Computed values

C39Si41 (Cm, #8)
functional: DFT-r2SCAN
bulk modulus B: 221 GPa

FeGe6W2 (Immm, #71)
functional: DFT-r2SCAN
bulk modulus B: 154 GPa

AgBa4Cu5 (R3m, #160)
functional: DFT-r2SCAN
bulk modulus B: 26 GPa

CrO6W (C2/m, #12)
functional: r²SCAN+rVV10
bulk modulus B: 41 GPa

InTe3Y4 (Pm-3m, #221)
functional: DFT-r2SCAN
bulk modulus B: 62 GPa

As13BaS7Sc19 (Pmmm, #47)
functional: DFT-r2SCAN
bulk modulus B: 89 GPa

BaTi3N4 (P4/nmm)
functional: DFT-r2SCAN
bulk modulus B: 142 GPa

NaLiCu4Sn2 (P-3m1)
functional: r²SCAN+rVV10
bulk modulus B: 32 GPa

AlAs2K2Pd5 (I4/mmm, #139)
functional: DFT-r2SCAN
bulk modulus B: 32 GPa

S6Ta3Ti (P6322, #182)
functional: r²SCAN+rVV10
bulk modulus B: 106 GPa

Hf15N29Sc13 (Cm, #8)
functional: r²SCAN+rVV10
bulk modulus B: 243 GPa

BeSb2 (C2/c, #15)
functional: r²SCAN+rVV10
bulk modulus B: 57 GPa